Formula  Space group  Method  Remark  Result
CeHg2Co3F12  C2/m  r2SCAN+U  -  theoretical least direct gap 0.48 eV; theoretical band gap with spin-orbit coupling 0.37 eV
KDy(C₂O₄)(SO₄)·H₂O  P2₁/c  r2SCAN+rVV10  4f levels left out  theoretical least direct gap 3.76 eV
Cs₂RbHg₂F₇  I4/mmm  HSE06  -  theoretical least direct gap 4.72 eV; theoretical band gap with spin-orbit coupling 2.95 eV; theoretical least direct gap with spin-orbit coupling 4.59 eV
RbAtBr₂  R3̄m  HSE06  -  theoretical least direct gap 2.91 eV; theoretical band gap with spin-orbit coupling 2.30 eV; theoretical least direct gap with spin-orbit coupling 2.46 eV
KNaTiBr₆  P312  r2SCAN+rVV10  -  theoretical least direct gap 1.99 eV
C12H12BBrCdN8  P4/n  HSE06  -  theoretical least direct gap 5.61 eV; theoretical band gap with spin-orbit coupling 5.51 eV
C₂₄H₃₂CdN₄O₁₄S₂  P1̄  HSE06  -  theoretical least direct gap 3.90 eV; theoretical band gap with spin-orbit coupling 3.90 eV
Rb₃LuF₆  C2/m  HSE06  -  theoretical least direct gap 8.03 eV; theoretical band gap with spin-orbit coupling 7.84 eV; theoretical least direct gap with spin-orbit coupling 7.84 eV
Cs2LaTbS4  P2/m  HSE06  4f levels left out  theoretical least direct gap 3.13 eV
Cs₃RbRe₂O₈  C2/m  HSE06  -  theoretical least direct gap 2.25 eV
LiMnNp₂O₈  Cmmm  HSE06  -  theoretical least direct gap 2.35 eV
La₂PdSe₃  Pnma  HSE06  -  theoretical least direct gap 0.77 eV; theoretical band gap with spin-orbit coupling 0.76 eV